Within r2SCAN with HSE06 band edges, Ta on C's site in Si2(CN2)N2 [Aea2] (in equilibrium with the phases into which the crystal would decompose) (remark: further charges may be stable) is found to have a defect formation enthalpy with the Fermi energy at midgap of 4.63 eV.

A vacancy of O next to a vacancy of Si in Si2N2O [Cmc21] was studied in r²SCAN (remark: v_O–v_Si(-3) may not be converged; v_O–v_Si(-4) may not be converged), where its transition level (3-/4-) above Ev equals 4.99 eV.

Sr replacing Ag in Rb2AgAs3Se6 [P2_1/c] was studied in r2SCAN+rVV10 with HSE06 band edges (remark: further charges may be stable), where its spectral width of the emission at room temperature (h⁺ capture, initial q = -1) equals 0.44 eV.

The (101) surface of CuFeS2 [I-42d] (ending in Cu over S and Cu, from the bulk band edges) was studied in HSE06, where its conduction band minimum below the vacuum level equals 4.8 eV.

Vanadium replacing Cd in Cd4Te3Se [P-43m] was studied in r2SCAN+rVV10 with HSE06 band edges, where its donor level (1+/0) above Ev equals 0.80 eV and its donor level (1+/0) below Ec equals 0.64 eV.

Within r2SCAN+rVV10, the CsSbS2 (010) surface [P2_1/c] (S-terminated, with Sb beneath, from the bulk band edges) is found to have a valence band maximum below the vacuum level of 5.8 eV.

The (0001) surface of HfTi6Sn4 [R-3m] (ending in Sn over 3 Ti) was studied in r²SCAN, where its vacuum work function equals 4.6 eV.

Mo replacing vanadium in V2O5 [Cc] (crystallographic site 4a located at 0.2, 0.27, 0.71) was studied in HSE06 (remark: further charges may be stable), where its donor level (1+/0) above Ev equals 2.60 eV and its donor level (1+/0) below Ec equals 0.38 eV.

Within r²SCAN, Si at infinite dilution in Zr5Pb3S [P6_3/mcm] (remark: it replaces S) is found to have an enthalpy of solution at saturation of 0.29 eV and a misfit volume ΔV of 3.0 Å³ per solute atom.

Within r²SCAN, the (131) surface of Y6C3S2 [C2/m] (ending in 3 Y over C3S2) is found to have a scalar surface stress ½ Tr f (positive if tensile) of 1.5 N/m.

the Li3SrMnN3 (10-14) surface [R-3] (terminated by Li (out of LiN), with N (out of LiN) and Li beneath, from the bulk band edges) was studied in HSE06, where its valence band maximum below the vacuum level equals 3.7 eV.

Within r2SCAN with HSE06 band edges, Si replacing N in Ba(N3)2 [P2_1/m] (2e site (0.35, 0.25, 0.89)) (remark: further charges may be stable) is found to have a zero-phonon energy for electron capture at a centre of charge 0 of 2.69 eV, an E_rel (e⁻ capture at q = 0) of 1.06 eV, an average vibrational quantum for electron capture by a centre of charge 0 of 54 meV, a classical CC-diagram barrier to nonradiative electron trapping by a defect of charge 0 of 0.63 eV, an emission peak energy for radiative electron capture in charge state 0 of 1.63 eV and a spectral width of the emission at room temperature (e⁻ capture, initial q = 0) of 0.64 eV.